Computed values

amorphous InGaZnO₄ quenched at 3 K/ps, O atom (bonded to 1 In, 1 Ga and 1 Zn; 2.75 Å from the defect) at an O vacancy holding two H (charge 0; as two H on metals; the missing O was bonded to 2 In, 1 Ga and 1 Zn; nearest metals Ga at 1.7 Å, Zn at 2.0 Å, In at 2.2 Å, In at 2.6 Å and Zn at 3.3 Å) by r2SCAN (remark: not checked against measurements; a learned potential made the glass; with the core hole its sign may differ) -> initial-state O 1s core-level binding energy shift relative to the O average in the defect-free film 0.01 eV, initial-state chemical shift of the O 1s XPS binding energy from the same atom's defect-free value 0.23 eV